DFT results

compound & symmetry & system & method & remark & result \\
\hline
germanium carbide (GeC) & #156 & (0001) in-plane biaxial strain of -4.5% & r2SCAN+D3(BJ) & - & hole mass (harmonic mean over directions) 0.471 m_e; energy relative to the unstrained cell 86.26 meV/atom; mean in-plane stress, positive in tension -28.39 GPa \\
MgCdHg3S5 & Imm2 & - & PBEsol & - & hole mass (harmonic mean over directions) 0.151 m_e; shear modulus (Hill average) 16.52 GPa; Young's modulus (Hill average) 45.36 GPa; Poisson's ratio (Hill average) 0.373; longitudinal speed of sound in a polycrystal 3.670 km/s \\
Li2TaNbO6 (lithium tantalum niobium oxide) & #148 & - & PBE+U & - & hole mass (harmonic mean over directions) 1.729 m_e \\
In2Ga3P2As3 & #44 & at 1 GPa & LDA & - & hole mass (harmonic mean over directions) 0.069 m_e \\
SnSi3 (tin silicide) & #31 & - & PBE & doubtful: the gap is so narrow that the bands may be inverted & hole mass (harmonic mean over directions) 0.184 m_e \\
HgZn5Te6 (mercury zinc telluride) & #8 & (100) in-plane biaxial strain of -1% & LDA & - & hole mass (harmonic mean over directions) 0.154 m_e \\
BaSc2ZrO6 (barium scandium zirconium oxide) & #123 & with the lattice vectors of BaAl2ZrO6 & rSCAN & - & hole mass (harmonic mean over directions) 0.881 m_e \\
Sn4S5Se3 & #160 & (0001) in-plane biaxial strain of +0.8% & PBE & doubtful & hole mass (harmonic mean over directions) 0.968 m_e \\
InGa2AlO6 (indium gallium aluminum oxide) & #146 & (0001) in-plane biaxial strain of -3% & LDA & doubtful & hole mass (harmonic mean over directions) 2.452 m_e \\
aluminum niobate (AlNbO4) & #65 & - & PBE & - & hole mass (harmonic mean over directions) 1.713 m_e; shear modulus (Hill average) 115.7 GPa; Young's modulus (Hill average) 292.1 GPa; Poisson's ratio (Hill average) 0.262; longitudinal speed of sound in a polycrystal 8.637 km/s \\
InGa4AlN6 (indium gallium aluminum nitride) & #156 & uniaxial strain ε = -1% along [0001] & MS2 & - & hole mass (harmonic mean over directions) 0.612 m_e \\
GeSi3C4 & #156 & uniaxial [0001] strain of +1.5%, laterally clamped & GLLB-SC & - & hole mass (harmonic mean over directions) 0.662 m_e \\
Pb2ScTaS6 (lead scandium tantalum sulfide) & #12 & uniaxial strain ε = +0.5% along [100] & PBE & - & hole mass (harmonic mean over directions) 0.489 m_e; energy relative to the unstrained cell 0.127 meV/atom; uniaxial stress, positive in tension 0.386 GPa \\
manganese iodide (MnI2) & - & two-dimensional (2D) nanosheet, +2% uniaxial strain along the shortest lattice vector & MS2 & doubtful & hole mass (harmonic mean over directions) 0.640 m_e \\
HgInGaTe4 (mercury indium gallium telluride) & #39 & - & optB88-vdW & doubtful: the gap is so narrow that the bands may be inverted & hole mass (harmonic mean over directions) 0.481 m_e \\
CSi2O6 & #5 & - & WC & - & hole mass (harmonic mean over directions) 2.638 m_e \\
Al4PAs3 & Pmm2 & -0.8% biaxial strain in the (001) plane & PBEsol & doubtful & hole mass (harmonic mean over directions) 0.261 m_e \\
Cs2ClBr & P4/mmm & -3% biaxial strain in the (001) plane & PBEsol & - & hole mass (harmonic mean over directions) 1.046 m_e; energy relative to the unstrained cell 8.065 meV/atom; mean in-plane stress, positive in tension -1.232 GPa \\
CaMgNH & #109 & - & PBEsol & doubtful & hole mass (harmonic mean over directions) 1.259 m_e \\
tin dioxide (SnO2) & #180 & - & PBE & doubtful & hole mass (harmonic mean over directions) 6.512 m_e \\
PbCaF4 & R-3m & - & PBEsol & - & hole mass (harmonic mean over directions) 4.652 m_e; shear modulus (Hill average) 28.27 GPa; Young's modulus (Hill average) 75.91 GPa; elastic constant C11 110.0 GPa; elastic constant C12 62.73 GPa \\
SrAl2HfO6 (strontium aluminum hafnium oxide) & #155 & - & rVV10 & doubtful & hole mass (harmonic mean over directions) 1.976 m_e \\
lead(II) oxide (PbO) & #31 & with the lattice vectors of SnO & PBE & - & hole mass (harmonic mean over directions) 2.409 m_e \\
MgSbF5 & P21/c & - & LDA & - & hole mass (harmonic mean over directions) 4.042 m_e \\